Computed values

Formula; Space group; Theory; Result
AuRh₂S₄; #227; r²SCAN; volume 18.0 Å³ per atom
Ti₂NbSi₂; #127; r²SCAN; "elastic constant (C11) 350 GPa; elastic constant (C12) 95.0 GPa; elastic constant (C13) 107 GPa; elastic constant (C33) 215 GPa; elastic constant (C44) 123 GPa; elastic constant (C66) 116 GPa"
Ta₄RhIr₃; #47; r²SCAN; "interband ε2 (0.5 eV) 39; interband ε2 (0.75 eV) 19; interband ε2 (1 eV) 11; interband ε2 (1.25 eV) 6.8; interband ε2 (1.5 eV) 7.7; interband ε2 (2 eV) 16"
BiNpO₄; #123; HSE06; computed least direct gap 1.15 eV
Na₂GeS₃; #14; HSE06; computed band gap 3.65 eV
UCm₂N₄; #55; r²SCAN; "largest spin moment within a sphere 6.34 μB; best other order less best altermagnet -4.2 meV per magnetic atom"
VMoCr₂; #225; r²SCAN; computed band gap 0.00 eV
K₂RhPu₃O₁₂; #1; r²SCAN+U; magnetisation 0.19 T
AlSiPo; #166; r²SCAN+SOC; "valence spin splitting 0.00 meV; valence spin splitting coefficient α 0.00 eV Å; conduction spin splitting 0.00 meV; conduction spin splitting coefficient α 0.00 eV Å"
Y(HSO₄)₃·H₂O; #2; r²SCAN; bulk modulus 26 GPa
InPu2Br6; P-31m; r²SCAN+U; formation energy -1.71 eV per atom
Ba₂MgAg₆In; #12; r²SCAN; "interband ε2 (3 eV) 3.7; interband ε2 (5 eV) 3.8"
YPu₅P₆; #12; r²SCAN; "nearest neighbours (Pu–P) 2.85 Å; nearest neighbours (Y–P) 2.86 Å"
Ta5Ru3; Cmmm; r²SCAN; "interband ε2 (3 eV) 24; interband ε2 (5 eV) 14"
BaEuAg2Te2F2; P4mm; r²SCAN; volume 23.7 Å³ per atom
Nb₁₂RhSn₃; #47; r²SCAN; "nearest neighbours (Nb–Nb) 2.45 Å; nearest neighbours (Nb–Rh) 2.88 Å; nearest neighbours (Nb–Sn) 2.91 Å"